{"formula": "monoclinic NiSn2P3", "sg": "Cm", "xc": "AM05", "remark": "doubtful: it includes the strain energy of another functional's geometry", "ΔH_f [eV/atom]": -0.1}
{"formula": "tetragonal HfTaMn2", "sg": "I41/amd", "xc": "DFT (r2SCAN)", "remark": "doubtful: it includes the strain energy of another functional's geometry", "ΔH_f [eV/atom]": -0.1}
{"formula": "In2Bi", "sg": "Fm-3m", "xc": "SCAN", "ΔH_f [eV/atom]": 0.1}
{"formula": "cubic Pb2HfSnO6", "sg": "Fm-3m", "xc": "rSCAN", "remark": "doubtful: it includes the strain energy of another functional's geometry", "ΔH_f [eV/atom]": -2.2}
{"formula": "tetragonal AgGa6Sn", "sg": "P4/mmm", "xc": "GAM", "ΔH_f [eV/atom]": -0.2}
{"formula": "KScBi2O6", "sg": "R3", "case": "R3 order with 38% unlike pairs", "xc": "SevenNet-l3i5 (machine-learned potential)", "ΔH_f [eV/atom]": -1.7}
{"formula": "Sc5Sb4O", "sg": "Immm", "xc": "DFT (r2SCAN)", "ΔH_f [eV/atom]": -1.3}
{"formula": "rhombohedral ordered Mg0.6Hg0.2Zn0.2S", "sg": "R3m", "xc": "DFT (PBEsol)", "ΔH_f [eV/atom]": -1.0}